Computed values

Y2Ir3Al9 (space group C2/c) by r²SCAN → E_f -0.94 eV atom⁻¹
Pd2P (space group Pnma) by r²SCAN → NN Pd–P separation 2.39 Å
Ho3PON4 (space group I4/mcm) by r²SCAN → B/G ratio 1.49, longitudinal elastic wave velocity (vl) 6.25 km/s, vt 3.71 km/s, average speed of sound 4.11 km/s, Debye temperature (ΘD) 541 K, κL,min 1.5 W/mK
Ba2SrTc2N6 (space group C2/m) by r2SCAN shifted to the HSE06 gap → RI at 589 nm (9° from the c axis) 2.25, refractive index for 589 nm light polarised parallel to the b-axis 2.64, index of refraction at 589 nm approximately perpendicular to the bc-plane 2.65